Simulation summary

an O vacancy near the interface of SiO2 on Si(001) under 1.5% biaxial compression (0.3 Å into the Si from interface 1, at a site bonded to 2 Si) was studied in TASK (remark: one site in one model; shallow levels aren't counted), where its Fermi-level-independent charge state within the band gap of Si equals 0.00 e.